Simulation summary

FeNi$_2$ZnN (P4/mmm) by r2SCAN => formation enthalpy -0.13 eV per atom
ordered Lu$_2$Se$_{1.5}$S$_{1.5}$ (Pmc2$_1$) by PBEsol => formation enthalpy -1.89 eV per atom
Sn$_2$HfSiO$_8$ (Cmmm) by LDA => formation enthalpy -2.65 eV per atom
NbPd2 (I4/mmm) by RPA@r2SCAN => formation enthalpy -0.43 eV per atom
brownmillerite-type Ca$_2$Co$_2$O$_5$ (Ima2) by r2SCAN (remark: not the ground state; doubtful: the cell's symmetry or starting geometry may have kept it from a lower structure) => formation enthalpy -2.13 eV per atom
V$_3$Zn$_4$ (P6/mmm) by r2SCAN => formation enthalpy 0.16 eV per atom
TiTaNb$_2$ (F$\bar{4}$3m) by rVV10 => formation enthalpy 0.04 eV per atom
CsCaAs (P4/nmm) by PBEsol => formation enthalpy -0.88 eV per atom